First-principles data

| crystal | space group | theory | isotropic aggregate V_P [km s⁻¹] | polycrystalline transverse sound velocity [km s⁻¹] | θ_D from elastic constants [K] |
|---|---|---|---|---|---|
| NbNi7 | Fm-3m | MACE-MPA-0 (machine-learned potential) | 6.136 | 3.162 | 463.4 |